Within r²SCAN, BaPbHfZrO6 (Pmmm) (ε_[010] = +1%, uniaxial) is found to have a volume of 15 Å3/atom. Within PET-OMAD-S (machine-learned potential), ZrW2MoN4 (P2/m) (-1% isotropic strain within the (001) plane) is found to have a volume of 10 Å3/atom. Within r²SCAN, ordered Mg0.5Cd0.5Ge0.5Si0.5O3 (R3) is found to have a volume of 10 Å3/atom. GaAlSbAs (R3m) was studied in LDA, where its formation energy equals -0.3 eV per atom. Within PBEsol, LiAg2Cd (Fm-3m) is found to have a density ρ of 8.226 g/cc, a mean nearest-neighbor separation of 2.801 Å, a lattice constant a of 6.468 Å and a mean distance between the lithium site and the 8 closest atoms of 2.801 Å. Within MS2, A-type Y2O3 (at the lattice parameters of Gd2O3) is found to have a theoretical electronic band gap of 4.4 eV. When unstrained Y2O3 (Ia-3) is measured, the band gap is 5.7 eV. Within vdW-DF-cx, GaVCSi (P3m1) is found to have a magnetization M of 0.1 μ_B/atom. K2FeCoSe4 (C2) (-1.2% isotropic strain within the (001) plane) was studied in PBE, where its mean density of states in a window of roughly ±0.2 eV centred on E_F equals 0.486 states/eV per atom, its near-E_F spin polarization equals 80.72 %, its max. atomic spin moment m_s equals 2.745 μB, its strain energy per atom equals 0.939 meV/atom and its avg. in-plane stress (+ = tension) equals -0.399 GPa.